- self-trapped holes (a peroxide at charge +2) in amorphous In-Ga-Zn oxide (In:Ga:Zn = 3:2:1): HSE06 (relaxed in HSE06) (remark: a learned potential made the glass; not checked against measurements, and a related check on crystals missed) standard deviation over sites at the top of the valence band of the effective correlation energy U 0.21 eV
- +2 charged peroxide defect (self-trapped holes) in amorphous InGaZnO<sub>4</sub>: HSE06 (relaxed in HSE06) (remark: a learned potential made the glass; not checked against measurements, and a related check on crystals missed) standard deviation over sites at the top of the valence band of the effective correlation energy U 0.21 eV